Calculated properties

Task: estimate the r2SCAN+rVV10 result for the reaction GeH3SiH3(g) + H* → SiH3* + GeH4(g) (exchange with a surface group; the molecule's Si atom gives one of its own H atoms to the leaving group, and takes the surface's) at a surface Si atom on Si(110):H (computational cell spanning 1.25 nm^2).
Answer: Si-Si distance at the transition state (a bond that the reaction forms) 3.26 Å, TS bond length of the new Si-H bond 2.35 Å, TS bond length of the new H-Ge bond 1.69 Å, TS bond length of the scissile Si-Ge bond 2.86 Å, Si-H distance at the transition state (a bond that the reaction breaks, shorter of two) 1.51 Å and Si-H distance at the transition state (a bond that the reaction breaks, longer of two) 1.66 Å